DFT results

KNa2AuSe2 (Pnnm) / SevenNet-l3i5 (machine-learned potential) (remark: without LO-TO splitting) / highest optical phonon frequency at Γ 239 cm⁻¹
HgCu2SiS2Se2 (Fmm2) / PBEsol (remark: without LO-TO splitting) / highest optical phonon frequency at Γ 457 cm⁻¹
AuH4WNS4 (I-4) / HSE06+D3(BJ) (remark: without LO-TO splitting) / highest optical phonon frequency at Γ 3415 cm⁻¹
intermetallic Ti2Al (P63/mmc) / PBEsol (remark: without LO-TO splitting) / highest optical phonon frequency at Γ 359 cm⁻¹
Ge5Si2C (Cmm2) / HSE06 (remark: without LO-TO splitting) / highest optical phonon frequency at Γ 604 cm⁻¹
copper palladium arsenide CuPdAs (P4/nmm) / PET-MAD-S 1.6 (machine-learned potential) (remark: without LO-TO splitting) / highest optical phonon frequency at Γ 204 cm⁻¹
Cd2OSe (I-42d) / r2SCAN (remark: without LO-TO splitting) / highest optical phonon frequency at Γ 429 cm⁻¹
intermetallic V2Ni2PtPd (Pmm2), biaxially strained by -0.5% in the (100) plane / r2SCAN (remark: without LO-TO splitting) / highest optical phonon frequency at Γ 277 cm⁻¹
Cu3Au-type Pt3Hf, biaxially strained by -1.5% in the (001) plane / SevenNet-0 (machine-learned potential) (remark: without LO-TO splitting) / highest optical phonon frequency at Γ 127 cm⁻¹
lithium gold oxide Li5AuO4 (C2/m) / PBEsol (remark: without LO-TO splitting) / highest optical phonon frequency at Γ 633 cm⁻¹
BaSiN2 (I-42d) / PET-MAD-S 1.6 (machine-learned potential) (remark: without LO-TO splitting) / highest optical phonon frequency at Γ 996 cm⁻¹
intermetallic W2IrRu (Cmmm) / r2SCAN (remark: without LO-TO splitting) / highest optical phonon frequency at Γ 208 cm⁻¹
aluminum tantalum carbide Al2TaC3 (P-3m1) / MACE-MPA-0 (machine-learned potential) (remark: without LO-TO splitting) / highest optical phonon frequency at Γ 595 cm⁻¹
lithium gold germanide LiAuGe2 (P-6m2) / SOGGA (remark: without LO-TO splitting) / highest optical phonon frequency at Γ 402 cm⁻¹
RbCd4P2Bi (R-3m) / r2SCAN (remark: without LO-TO splitting) / highest optical phonon frequency at Γ 263 cm⁻¹
TiSi3C4 (P-4m2), P = 16 GPa / r2SCAN (remark: without LO-TO splitting) / highest optical phonon frequency at Γ 937 cm⁻¹
cesium hafnium fluoride Cs2HfF6 (P-3m1) / r2SCAN (remark: without LO-TO splitting) / highest optical phonon frequency at Γ 590 cm⁻¹
Sn2ZrTiS4Se4 (C2/m) / rVV10 (remark: without LO-TO splitting) / highest optical phonon frequency at Γ 297 cm⁻¹
Al2SnSi3O11 (P1) / rVV10 (remark: without LO-TO splitting) / highest optical phonon frequency at Γ 1056 cm⁻¹
Ti2AgAl3 (Cmmm) / HSE06 (remark: without LO-TO splitting) / highest optical phonon frequency at Γ 339 cm⁻¹
rubidium niobium oxide Rb3NbO4 (I4/mmm) / PBEsol (remark: without LO-TO splitting) / highest optical phonon frequency at Γ 766 cm⁻¹
gallium sulfide GaS (Pnnm), uniaxial strain ε = -1% along [100] / PBEsol (remark: without LO-TO splitting) / highest optical phonon frequency at Γ 389 cm⁻¹; vs observed: unstrained GaS (β, P63/mmc): highest zone-centre phonon 359.9 cm⁻¹ (298 K, A1g mode, Raman)
silver copper antimonide AgCuSb (F-43m) / HSE06 (remark: without LO-TO splitting) / highest optical phonon frequency at Γ 172 cm⁻¹
magnesium mercury oxide Mg2HgO3 (P-6m2) / MACE-MPA-0 (machine-learned potential) (remark: without LO-TO splitting) / highest optical phonon frequency at Γ 523 cm⁻¹